Simulation summary

Within r2SCAN+rVV10, one Ta atom on free-standing monolayer 1H-MoS2 with Nb in place of one Mo (where it lands, in a periodic sheet of 81 atoms) is found to have a highest filled level relative to the vacuum (on the atom's side) of -4.77 eV and a lowest empty level relative to the vacuum (on the atom's side) of -4.30 eV.
Within HSE06+rVV10 on r2SCAN+rVV10 geometries, Sn (single atom) / free-standing pristine 1L 1T-HfS₂ (as adsorbed, periodic sheet model with 48 atoms) (remark: the spin state depends on the k-mesh) is found to have a highest filled level relative to the vacuum (on the atom's side) of -4.65 eV and a lowest empty level relative to the vacuum (on the atom's side) of -4.39 eV.